Computed values

## AsP (P2_1/m, No. 11)
r²SCAN+D3(BJ)-ATM results
calculated ε(lowest unoccupied) − ε(highest occupied): 0.000 eV

## Ti2Fe3Sb2 (R3m), (11-20) surface, 8.3 Å film
MACE-MPA-0 (machine-learned potential) results
specific surface energy: 1.42 J/m^2